Simulation summary

Sc2S (P63mc, hexagonal) by MACE-MPA-0 (machine-learned potential) => E_form -1.24 eV atom⁻¹
Ga3NiRu2Zr3 (P-62m, hexagonal) by PET-OMat-S (machine-learned potential) => arithmetic mean of the Voigt and Reuss shear moduli 55.75 GPa, VRH Young's modulus 148.0 GPa, elastic constant C11 205.9 GPa, elastic constant C12 104.0 GPa, elastic constant C13 117.9 GPa, elastic constant C33 195.7 GPa
NiLaSi2 (R-3m, rhombohedral) by PBEsol => average DOS within approximately ±0.2 eV of the Fermi level 0.403 states/eV per atom, average Fermi velocity 5.280 10⁵ m/s, Drude plasma energy ħω_p averaged over directions 4.251 eV, bare in-plane plasma frequency ωp,ab 4.478 eV, free-carrier plasma energy in the c direction 3.757 eV, bulk resistivity × MFP, directional mean 15.33 10⁻¹⁶ Ω m²
Fr2KScI6 (Fm-3m), on the lattice of Fr2KYI6 by PBEsol (remark: without LO-TO splitting) => maximum zone-center phonon frequency (no LO-TO splitting) 201 1/cm
SnInY6C2 (Fm-3m, cubic), on the lattice of Y6SnGeC2 by WC => calculated energy gap 0.00 eV
YKSe2 (P-3m1, trigonal) by r2SCAN => E_form -2.03 eV atom⁻¹
CaSr2BaO4 (P4/mmm, tetragonal) by r2SCAN => average high-frequency dielectric constant 3.639, directionally averaged long-wavelength refractive index 1.908, signed birefringence (nε − nω) 0.001
PdCo3Ni2 (P-6m2, hexagonal) by PBEsol => cell volume per atom 11.3 Å3/atom